Calculations on TaV2N3 (R32) with r2SCAN yield a density of 9.633 g/cm³, a mean distance to the nearest neighbour of 2.100 Å, a lattice constant a of 4.873 Å, a lattice constant c of 8.169 Å and a mean distance from the V site to its 6 nearest neighbours of 2.117 Å.